ordered Hf$_{0.5}$Zr$_{0.5}$O$_2$ in Pc, #7, pair made of Zr-site Al and O-site N, an ordered alloy, in its lowest form at each charge by DD-r²SCAN (remark: the supercell may bias an open shell's anisotropy; not checked against measurements) -> lowest principal value of the elastic dipole tensor for q = -1, E$_F$ = E$_{VBM}$ (positive = expansive) -6.3 eV, intermediate principal value of the elastic dipole tensor (positive = expansive) for charge state -1, Fermi level at the VBM -3.7 eV, highest principal component of the elastic dipole tensor, P$_{max}$ (charge state -1, Fermi level at the valence band maximum, positive for expansion of the host) 4.3 eV
one Cl atom replacing one O atom in amorphous In-Zn oxide (In:Zn atomic ratio 1:5), at an O site originally bonded to Zn at 1.98 Å, Zn at 2.01 Å, In at 2.16 Å, In at 2.23 Å by r²SCAN (remark: a learned potential made the glass; not checked against measurements; one site in one model) -> O vacancy filling energy relative to ½Cl$_2$ (q = 0 empty, q = +1 filled, E$_F$ at the CBM, negative if exothermic) -2.87 eV, O vacancy filling energy relative to ½Cl$_2$ (q = +2 empty, q = +1 filled, E$_F$ at the CBM, negative if exothermic) -2.46 eV
gaseous WOF4(AsH3)⁻, doublet, anion of: (arsine)tetrafluorooxotungsten by ωB97X-D3(BJ) -> Hirshfeld spin population per F atom 0.05, Hirshfeld spin population on the arsine ligand 0.00
SiO$_2$ layer on the 4H-SiC(11$\bar{2}$0) surface, C atom (bonded to 4 Si at 1.82 to 1.88 Å; 1.8 Å from the defect's centre; 2.3 Å into the 4H-SiC from the interface) at a Si dangling bond (backed by three C) (charge 0; spin moment 1 μB; 0.8 Å into the 4H-SiC from the interface) in a stack by PBEsol ΔSCF on HSE06 geometries (remark: atoms' shifts narrowly missed their lab check; one small model of the interface) -> C 1s binding-energy shift excluding final-state screening, vs. the same atom with no defect 0.13 eV, screening part of the defect-induced C 1s core-level shift (same atom, with vs. without the defect) -0.08 eV